TiRuIrAl in F-43m; DFT (r2SCAN); high-frequency dielectric constant ε<sub>∞</sub>: 31.1; ionic part of the relative permittivity: 18.0; index of refraction (n): 5.57; birefringence Δn: 0.000; reflectance in the transparent region below the gap: 0.484; electronic contribution to the polarizability: 12.1 Å³ per formula unit